We ran ωB97M-V//ωB97X-D3(BJ) on the gas-phase dissociative electron attachment e⁻ + Rh(OMe)3 → Rh(OMe)2⁻ (rearranged) + OCH3 (remark: not checked against measurements; unsure, as CCSD(T) disagrees) and found that its 0 K thermochemical limit for the reaction is 0.25 eV.

We ran scalar-relativistic CCSD(T) on the scandium–strontium neutral-atom pair in isolation (lowest state found, E(AB) − E(A) − E(B)) (remark: not checked against measurements) and found that its pair interaction energy at an interatomic distance of 1.5 Å is 21.92 eV, its pair interaction energy at an interatomic distance of 1.6 Å is 15.60 eV, its pair interaction energy at an interatomic distance of 1.8 Å is 8.200 eV, its pair interaction energy at an interatomic distance of 2.6 Å is 1.250 eV and its pair interaction energy at an interatomic distance of 3 Å is 0.634 eV.

We ran ωB97M-V//r2SCAN+rVV10 on SiH(NMe2)3 adsorbed on β-Si3N4(0001) with 6.0 OH and 6.0 NH per nm² (associative (non-dissociative) adsorption at 0.67 nm⁻²) (remark: not checked against measurements; the surface is metastable, as it has a lower form) and found that its electronic adsorption energy ΔE_ads, exothermic negative is -0.94 eV.

When an N atom (in C6H18N3Ti; bonded to 2 C and Ti; one of 2 alike) of the adsorbed product of the step O-H* + Ti(NMe2)4 → O-Ti(NMe2)3* + HNMe2 on amorphous InGaZnO4 with 6.9 OH groups/nm² (at a coverage of 0.86/nm²) is calculated with HSE06 ΔSCF on r2SCAN+rVV10 geometries (remark: not checked against measurements; one small patch, and a learned potential made the glass; the surface is metastable, as it has a lower form; the product may have lower forms), the N 1s core-level shift (CLS) referenced to N bonded to 2 C and Ti in a free Ti(NMe2)4 molecule is -0.71 eV.

When a Ga atom (bonded to 4 O; 3.74 Å from the defect) at an O vacancy (charge 0; the missing O was bonded to 1 In and 2 Ga; nearest metals Ga at 1.2 Å, In at 1.9 Å, Ga at 2.1 Å, Ga at 3.3 Å and Zn at 3.4 Å) in amorphous In-Ga-Zn-O (In:Ga:Zn = 2:1:2) is calculated with HSE06 on r2SCAN geometries (remark: such values missed their lab check; a learned potential made the glass; it may ionize in a larger cell), the ⁷¹Ga quadrupole coupling constant (C_Q) is -19.2 MHz.

We ran rev-vdW-DF2 on SiHCH3 adsorbed on Si-terminated tetragonal MoSi2(112) (remark: this method missed its lab check) and found that its formation energy relative to CH4(g), SiH4(g) and H2(g) is -0.43 eV.

We ran ωB97X-D3(BJ) on gaseous HfOF2⁺ (doublet, cation of: difluorooxohafnium) and found that its zero-point vibrational energy is 0.162 eV.

When HCN(ads) → CN(ads) + H(ads) on Si-terminated IrSi(011) (axes b < a < c) is calculated with r2SCAN+rVV10//rev-vdW-DF2 (remark: the same calculation in rev-vdW-DF2 missed its lab check), the activation barrier relative to the adsorbed reactant is 1.12 eV and the E_a,app (from the gas-phase reactant) is -0.45 eV.

When the etch step (*O)3Si(OH) + HF(g) + H2O(g) → (*O)2SiF(OH) + *OH + H2O(g) (HF breaking the Si-O back bond, with H2O as the proton's relay) on α-cristobalite SiO2(101) with 4.9 ≡Si-OH per nm² (one OH per surface Si bearing it) (surface area of 1.63 nm² per cell) is calculated with RPBE//r2SCAN+rVV10 (remark: not checked against measurements), the coadsorption energy of the two molecules before reaction (negative = bound) is -0.75 eV, the ΔE_rxn (separated reactants → separated products) is 0.65 eV, the reaction energy from the separated reactants to the separated products, at the best site found is -0.12 eV and the energy of the adsorbed product state with respect to the separated reactants is 0.41 eV.

We ran r2SCAN+rVV10 on benzotriazole adsorbed on Si(100)-(2×1), with one OH and one H on each dimer, and every OH on the same side of the row (associative (non-dissociative) adsorption at 0.85 nm⁻²) and found that its slab deformation energy is 0.23 eV, its E(adsorbate in adsorbed geometry) − E(relaxed free adsorbate) is 0.03 eV, its ΔE_int of the deformed adsorbate and slab is -1.15 eV and its E_ads,nl (nonlocal dispersion part of the adsorption energy) is -0.33 eV.

When the gas-phase dissociative ionization e⁻ + PO → P + O⁺ + 2 e⁻ is calculated with r2SCAN-D4//ωB97X-D3(BJ) (remark: not checked against measurements), the 0 K thermochemical limit for the reaction is 19.78 eV.

When H2O adsorbed on bare CoSi2(111), ending in a Si-Co-Si trilayer (coverage 0.91 per nm², intact) is calculated with r2SCAN+rVV10 (remark: not checked against measurements), the electronic adsorption energy ΔE_ads, exothermic negative is -0.53 eV.

When one CO molecule in Si27C18O45H54 model of organosilicate glass (SiCOH) with a methyl-to-silicon ratio of 2:3 (deepest energy well in a single cell, centered 2.99 Å from the closest atom of the undisturbed matrix, with a closest contact of 2.83 Å between C and H) is calculated with r2SCAN on r2SCAN+rVV10 geometries (remark: not checked against measurements; the glass is a bond-switching model), the incorporation energy relative to the isolated gas species (negative if bound) is -0.10 eV.

When an O atom (bonded to 1 In, 1 Ga and 1 Zn; 3.11 Å from the defect) at an O vacancy holding two H (charge +2; as one H on metal and a hydroxyl; the missing O was bonded to 1 In, 1 Ga and 2 Zn; nearest metals In at 2.0 Å, Zn at 2.2 Å, Zn at 2.4 Å, Ga at 2.6 Å and Zn at 3.5 Å) in amorphous In-Ga-Zn-O (In:Ga:Zn = 1:1:2) is calculated with r2SCAN (remark: not checked against measurements; a learned potential made the glass; includes a lasting rearrangement of the glass; without the cell's charged background, about 0.2 eV higher per unit of positive charge; with the core hole its sign may differ), the O 1s BE shift (initial state only) vs. mean O BE of the defect-free film is 0.32 eV and the O 1s BE shift (initial state only, same atom, defective minus pristine) is -0.04 eV.

We ran detailed balance with unit sticking on optB88-vdW//rev-vdW-DF2 on PtCl2 adsorbed on Si-terminated PtSi(011) (axes b < a < c) (remark: the same calculation in rev-vdW-DF2 missed its lab check on binding energies) and found that its log10 k_des (s⁻¹) at 200 °C is -29.2, its log10 k_des (s⁻¹) at 300 °C is -21.3 and its log10 k_des (s⁻¹) at 400 °C is -15.8.

We ran RPBE on rescaled PBEsol geometries on the [011]-oriented step edge on the aluminum-terminated (100) face of RuAl (Pm-3m) (non-reconstructed, one atomic layer in height) (remark: the same calculation in r2SCAN+rVV10 missed its lab check) and found that its step formation energy β per unit length extrapolated to infinite terrace width from 4.2–12.6 Å wide terraces is 268.9 meV/Å.

When the magnesium–strontium neutral-atom pair in isolation (lowest state found, E(AB) − E(A) − E(B)) is calculated with scalar-relativistic Hartree-Fock (remark: not checked against measurements), the pair interaction energy at an interatomic distance of 3 Å is 0.983 eV, the pair interaction energy at an interatomic distance of 3.25 Å is 0.533 eV, the pair interaction energy at an interatomic distance of 3.5 Å is 0.290 eV and the pair interaction energy at an interatomic distance of 3.75 Å is 0.164 eV.

When a C atom (in C4H12NSi; bonded to 3 H and Si; one of 2 alike) of reacted SiMe2(NMe2)2 (split into C4H12NSi (on Hf and O) and C2H6N (on Hf)) on clean monoclinic HfO2(-111) slab (at a coverage of 0.76/nm²) is calculated with r2SCAN on r2SCAN+rVV10 geometries (remark: other products may be lower), the Bader charge on C in the ground state is -0.77 e, the Q_Bader of C (final state, incl. core-hole charge) is -1.42 e, the screening electrons gained by the adsorbate with the core hole (Bader count, which overstates charge transfer) is 0.16 and the full span of initial-state C 1s XPS shifts within the set of like atoms (highest − lowest) is 0.19 eV.

We ran r2SCAN on HSE06 geometries on a substitutional N atom in diamond-cubic Ge (Fd-3m) (at the measured lattice, charge 0, spin 1/2, about C3v symmetry, nucleus: Ge with 1 N at 2.12 Å and 3 Ge at 2.49 to 2.50 Å, with the most spin, mean of 3 alike) (remark: probably depends on the cell's size; sensitive to the k-mesh; the isotropic part lacks core polarization) and found that its ⁷³Ge isotropic HF parameter a is -59.4 MHz and its b(⁷³Ge) (hyperfine tensor with A∥ = a + 2b) is -2.82 MHz.

We ran r2SCAN+rVV10 on wurtzite Al0.67Sc0.33N with Mg on 12.5% of the cation sites and compensating vacancies on 4.17% of the N sites (stress-free, one quasi-random Al26Sc16Mg6N46 cell) (remark: not checked against measurements) and found that its a-axis lattice constant is 3.332 angstrom and its lattice parameter c is 4.893 angstrom.

When Ge_In near the a-HfO2/a-In2O3 interface (within non-crystalline In2O3, 3.1 Å from interface no. 1) is calculated with TASK (remark: one site in one model; shallow levels aren't counted; includes a wider rearrangement of the stack), the thermodynamically stable charge state with E_F at the valence band maximum of amorphous In2O3 is 3 e and the most stable charge state when E_F lies at the CBM of a-In2O3 is 1 e.

When the gas-phase reaction CF2CFCF2⁻ → CF2CFCF + F⁻ (parent molecule: pentafluoroallyl radical) is calculated with ωB97M-V//ωB97X-D3(BJ) (remark: not checked against measurements), the ΔE_diss(0 K) is 2.42 eV.

We ran r2SCAN+rVV10 on polar orthorhombic (Pca21) HfO2 with Gd on 12.5% of the cation sites and Ta on 12.5% of the cation sites (stress-free cell, one SQS of composition Hf24Gd4Ta4O64, uniform +P to -P reversal, polar ↔ spacer layers) (remark: another path to the same state is lower; 4f levels left out) and found that its volume per cation site at the transition state is 35.75 Å^3 and its calculated energy band gap (at the transition state) is 4.60 eV.

We ran DD-PBE0 on HSE06 geometries on the Co interstitial in 4H-SiC (P6_3mc) (4H polytype, charge +1, spin 1, about C3v symmetry, nucleus: Co with 6 C at 2.12 to 2.29 Å and 6 Si at 2.12 to 2.53 Å, part of the defect and with the most spin) (remark: transition-metal guests' couplings missed their lab check; the orbital term is left out, and may be large) and found that its A_iso(⁵⁹Co) is -137 MHz and its axial part (A_∥ − A_iso)/2 of the ⁵⁹Co hyperfine coupling is -2.84 MHz.

We ran rev-vdW-DF2//r2SCAN+rVV10 on the etch step (*Ge)2(*SiH)GeH + H2O2(g) → (*Ge)(*SiH)GeH(OH) + *Ge(OH) (H2O2 breaking the Ge-Ge back bond) on 2×1-reconstructed Si0.5Ge0.5(100) surface, one H per dimer atom (surface area of 1.22 nm² per cell) (remark: r2SCAN+rVV10 missed its lab check on barriers; a higher saddle may lie on the way; a lower path may exist; a structure isn't fully relaxed; one random arrangement of the alloy; other bonds change too; the etchant has already bound at the start; the saddle may be that of another motion) and found that its forward barrier measured from an intermediate is 3.22 eV and its transition-state energy relative to the separated reactants is 0.20 eV.

We ran r2SCAN on polar orthorhombic (Pca21) HfO2 with Gd on 12.5% of the cation sites and compensating vacancies on 3.12% of the O sites (ε_biax = -2%, (111) film, one Hf28Gd4O62 SQS, monodomain, axes: 1 long, 3 along P (P = 0 in fluorite)) (remark: not checked against measurements) and found that its piezoelectric stress coefficient e33 is -0.99 C/m², its piezoelectric stress coefficient e31 is -0.64 C/m², its piezoelectric stress coefficient e32 is -1.01 C/m², its piezoelectric stress coefficient e15 is 0.11 C/m² and its piezoelectric stress coefficient e24 is 0.65 C/m².

We ran r2SCAN+rVV10 on In-doped wurtzite GaN with In on 33.3% of cation sites (film orientation (0001), +3% biaxial strain, Ga32In16N48 simulation cell, one quasi-random structure) and found that its mean Bader charge on Ga atoms is 1.64 e, its mean Bader charge on In atoms is 1.56 e and its mean Bader charge on N atoms is -1.61 e.

We ran HSE06 on r2SCAN+rVV10 geometries on the polar Pca2₁ phase of Hf0.5Zr0.5O2 with 6.25 cat.% Ge (film orientation (001), +2% biaxial strain, Hf15Zr15Ge2O64 simulation cell, one quasi-random structure) (remark: not checked against measurements) and found that its calculated energy band gap (counting any defect levels) is 5.63 eV.

When an atomic Cl adlayer on the Ni/Si-terminated NiSi(010) surface (b < a < c) (in-plane cell area 1.16 nm²) is calculated with rev-vdW-DF2 (remark: not checked against measurements; the surface itself rearranges; at best metastable in rev-vdW-DF2), the adsorbate formation energy averaged over the layer, 12.1 nm⁻², with the chemical potential set by Cl2(g) is -1.37 eV.

When the gas-phase dissociative electron attachment e⁻ + CH2FCHF → CHF=CHF + H⁻ (parent molecule: 1,2-difluoroethyl radical) is calculated with CCSD(T)//ωB97X-D3(BJ) (remark: not checked against measurements), the 0 K thermochemical limit for the reaction is 0.87 eV.

When gaseous SiFClBrI (name: bromochlorofluoroiodosilane) is calculated with binary-encounter-Bethe (BEB) theory on Hartree-Fock orbitals with an ωB97M-V threshold (remark: not checked against measurements), the total electron-impact ionization cross section at the peak is 14.4 Å² and the energy of the electron-impact ionisation cross-section maximum is 68 eV.

We ran ωB97X-D3(BJ) on gaseous [(NbCl5)2]⁻ (doublet, anion of: niobium pentachloride dimer) and found that its R_Nb–Nb is 3.883 angstrom and its shortest Nb–Cl distance is 2.293 angstrom.